Simulation summary

Q: What does LAK + Boltzmann transport with a constant relaxation time give for intermetallic Au₂Ga [Cmc2₁] (r2SCAN-optimized geometry with lattice parameters a < c < b) (remark: the same calculation in r2SCAN missed its lab check on Hall coefficients for a constant mean free path)?
A: The ordinary weak-field Hall coefficient at 295 K (negative if electron-like) (field along a) is -3.38 ×10⁻¹⁰ m³/C, the ordinary weak-field Hall coefficient at 295 K (negative if electron-like) (field along b) is 1.94 ×10⁻¹⁰ m³/C, the ordinary weak-field Hall coefficient at 295 K (negative if electron-like) (field along c) is 2.53 ×10⁻¹⁰ m³/C and the ordinary weak-field Hall coefficient at 295 K (negative if electron-like) (averaged over directions) is 0.364 ×10⁻¹⁰ m³/C.

Q: What does LAK + Boltzmann transport with a constant mean free path give for Li₄Ba₃Sb₄ (lithium barium antimonide) [Immm] (r2SCAN-optimized geometry with lattice parameters a < b < c) (remark: the same calculation in r2SCAN missed its lab check; without dispersion, so weakly bound layers or chains may lie too far apart; its Fermi surface is small, so slight doping could change this greatly; it has a gap, or nearly one, in some functional, so may be no metal; a component's sign depends on the scattering that is assumed; so anisotropic that a polycrystal's value can lie far from the mean; numerically unsure, as it hardly conducts in one direction)?
A: The ordinary weak-field Hall coefficient at 295 K (negative if electron-like) (field along a) is 2310 ×10⁻¹⁰ m³/C, the ordinary weak-field Hall coefficient at 295 K (negative if electron-like) (field along b) is 3300 ×10⁻¹⁰ m³/C, the ordinary weak-field Hall coefficient at 295 K (negative if electron-like) (field along c) is 47.1 ×10⁻¹⁰ m³/C and the ordinary weak-field Hall coefficient at 295 K (negative if electron-like) (averaged over directions) is 1890 ×10⁻¹⁰ m³/C.

Task: estimate the HSE06 + Boltzmann transport with a constant relaxation time result for Li7Pb2 [P-3m1] (r2SCAN structure) (remark: the same calculation in r2SCAN missed its lab check on Hall coefficients for a constant mean free path; so anisotropic that a polycrystal's value can lie far from the mean).
Answer: ordinary weak-field Hall coefficient at 295 K (negative if electron-like) (field along a) 8.27 ×10⁻¹⁰ m³/C, ordinary weak-field Hall coefficient at 295 K (negative if electron-like) (field along c) 9.59 ×10⁻¹⁰ m³/C and ordinary weak-field Hall coefficient at 295 K (negative if electron-like) (averaged over directions) 8.71 ×10⁻¹⁰ m³/C

Task: estimate the r2SCAN + Boltzmann transport with a constant relaxation time result for nickel(II) telluride [R3̄m] (r2SCAN lattice parameters and atomic positions) (remark: this method missed its lab check on Hall coefficients for a constant mean free path; without dispersion, so weakly bound layers or chains may lie too far apart).
Answer: ordinary weak-field Hall coefficient at 295 K (negative if electron-like) (field along a) 1.44 ×10⁻¹⁰ m³/C, ordinary weak-field Hall coefficient at 295 K (negative if electron-like) (field along c) 2.92 ×10⁻¹⁰ m³/C and ordinary weak-field Hall coefficient at 295 K (negative if electron-like) (averaged over directions) 1.93 ×10⁻¹⁰ m³/C

Q: What does PBEsol + Boltzmann transport with a constant mean free path give for Sc₂RuSi₂ (scandium ruthenium silicide) [C2/m] (relaxed using the r2SCAN functional, b the shortest axis and a the longest) (remark: the same calculation in r2SCAN missed its lab check; a component's sign depends on the scattering that is assumed; so anisotropic that a polycrystal's value can lie far from the mean)?
A: The ordinary weak-field Hall coefficient at 295 K (negative if electron-like) (averaged over directions) is 0.781 ×10⁻¹⁰ m³/C.

Q: What does r2SCAN + Boltzmann transport with a constant mean free path give for hexagonal tantalum disilicide (r2SCAN lattice parameters and atomic positions) (remark: this method missed its lab check; the mean Hall coefficient's sign depends on the scattering that is assumed)?
A: The ordinary weak-field Hall coefficient at 295 K (negative if electron-like) (field along a) is 1.21 ×10⁻¹⁰ m³/C, the ordinary weak-field Hall coefficient at 295 K (negative if electron-like) (field along c) is 5.07 ×10⁻¹⁰ m³/C and the ordinary weak-field Hall coefficient at 295 K (negative if electron-like) (averaged over directions) is 2.50 ×10⁻¹⁰ m³/C.

Task: estimate the r2SCAN with spin–orbit coupling + Boltzmann transport with a constant mean free path result for ZrNiAl-type SnPtLa (r2SCAN lattice parameters and atomic positions) (remark: the same calculation in r2SCAN missed its lab check; the mean Hall coefficient's sign depends on the scattering that is assumed; so anisotropic that a polycrystal's value can lie far from the mean).
Answer: ordinary weak-field Hall coefficient at 295 K (negative if electron-like) (field along a) -2.79 ×10⁻¹⁰ m³/C, ordinary weak-field Hall coefficient at 295 K (negative if electron-like) (field along c) -14.8 ×10⁻¹⁰ m³/C and ordinary weak-field Hall coefficient at 295 K (negative if electron-like) (averaged over directions) -6.79 ×10⁻¹⁰ m³/C

Task: estimate the r2SCAN with spin–orbit coupling + Boltzmann transport with a constant mean free path result for Ca7Ni4Sn13 [P4/m] (r2SCAN structure) (remark: the same calculation in r2SCAN missed its lab check; so anisotropic that a polycrystal's value can lie far from the mean).
Answer: ordinary weak-field Hall coefficient at 295 K (negative if electron-like) (field along a) 3.00 ×10⁻¹⁰ m³/C, ordinary weak-field Hall coefficient at 295 K (negative if electron-like) (field along c) 30.5 ×10⁻¹⁰ m³/C and ordinary weak-field Hall coefficient at 295 K (negative if electron-like) (averaged over directions) 12.2 ×10⁻¹⁰ m³/C

Q: What does HSE06 + Boltzmann transport with a constant relaxation time give for Hf₃As₂ (hafnium arsenide) [Pnma] (relaxed using the r2SCAN functional, b the shortest axis and a the longest) (remark: the same calculation in r2SCAN missed its lab check on Hall coefficients for a constant mean free path)?
A: The ordinary weak-field Hall coefficient at 295 K (negative if electron-like) (field along a) is -8.26 ×10⁻¹⁰ m³/C, the ordinary weak-field Hall coefficient at 295 K (negative if electron-like) (field along b) is -34.8 ×10⁻¹⁰ m³/C, the ordinary weak-field Hall coefficient at 295 K (negative if electron-like) (field along c) is -0.907 ×10⁻¹⁰ m³/C and the ordinary weak-field Hall coefficient at 295 K (negative if electron-like) (averaged over directions) is -14.7 ×10⁻¹⁰ m³/C.

Q: What does PBEsol + Boltzmann transport with a constant relaxation time give for Y2Rh3Sn5 [Cmc21] (r2SCAN structure, axes a < c < b) (remark: the same calculation in r2SCAN missed its lab check on Hall coefficients for a constant mean free path; so anisotropic that a polycrystal's value can lie far from the mean)?
A: The ordinary weak-field Hall coefficient at 295 K (negative if electron-like) (field along a) is 8.50 ×10⁻¹⁰ m³/C, the ordinary weak-field Hall coefficient at 295 K (negative if electron-like) (field along b) is 3.07 ×10⁻¹⁰ m³/C, the ordinary weak-field Hall coefficient at 295 K (negative if electron-like) (field along c) is 5.91 ×10⁻¹⁰ m³/C and the ordinary weak-field Hall coefficient at 295 K (negative if electron-like) (averaged over directions) is 5.83 ×10⁻¹⁰ m³/C.

Task: estimate the LAK + Boltzmann transport with a constant relaxation time result for TiPtSi (titanium platinum silicide) [Pnma] (relaxed using the r2SCAN functional, b the shortest axis and c the longest) (remark: the same calculation in r2SCAN missed its lab check on Hall coefficients for a constant mean free path; a component's sign depends on the scattering that is assumed).
Answer: ordinary weak-field Hall coefficient at 295 K (negative if electron-like) (field along a) -32.4 ×10⁻¹⁰ m³/C, ordinary weak-field Hall coefficient at 295 K (negative if electron-like) (field along b) 50.8 ×10⁻¹⁰ m³/C, ordinary weak-field Hall coefficient at 295 K (negative if electron-like) (field along c) -0.360 ×10⁻¹⁰ m³/C and ordinary weak-field Hall coefficient at 295 K (negative if electron-like) (averaged over directions) 6.02 ×10⁻¹⁰ m³/C

Task: estimate the r2SCAN + Boltzmann transport with a constant mean free path result for YVB₄ (yttrium vanadium boride) [Pbam] (relaxed using the r2SCAN functional, c the shortest axis and b the longest) (remark: this method missed its lab check; the bands' parts of the mean Hall coefficient nearly cancel, so unequal scattering could change even its sign; so anisotropic that a polycrystal's value can lie far from the mean).
Answer: ordinary weak-field Hall coefficient at 295 K (negative if electron-like) (field along a) -27.2 ×10⁻¹⁰ m³/C, ordinary weak-field Hall coefficient at 295 K (negative if electron-like) (field along b) -20.3 ×10⁻¹⁰ m³/C, ordinary weak-field Hall coefficient at 295 K (negative if electron-like) (field along c) 20.0 ×10⁻¹⁰ m³/C and ordinary weak-field Hall coefficient at 295 K (negative if electron-like) (averaged over directions) -9.18 ×10⁻¹⁰ m³/C